Simulation summary

According to HSE, Pb3SnTe4 in P4/mmm has a theoretical least direct gap of 0.65 eV and a theoretical band gap with spin-orbit coupling of 0.00 eV. At the HSE level, the cesium cadmium fluoride Cs4CdF6 in R-3c shows a theoretical least direct gap of 6.73 eV and a theoretical band gap with spin-orbit coupling of 6.72 eV. According to r2SCAN+rVV10, C19H20Ru in P-1 has a theoretical least direct gap of 2.38 eV. According to HSE, C16H12N2O5Zn in P21 has a theoretical least direct gap of 3.63 eV and a theoretical band gap with spin-orbit coupling of 3.63 eV. At the HSE level, CaAl2Te4 in P4/nbm shows a theoretical least direct gap of 2.04 eV, a theoretical band gap with spin-orbit coupling of 1.83 eV and a theoretical least direct gap with spin-orbit coupling of 1.83 eV. At the r²SCAN level, SrLaON in Pmma shows a theoretical least direct gap of 1.49 eV. According to HSE, GaHfMoO6 in P42nm has a theoretical least direct gap of 2.31 eV. At the HSE level, the gallium uranium bromide Ga2UBr6 in P21/c shows a theoretical least direct gap of 2.65 eV.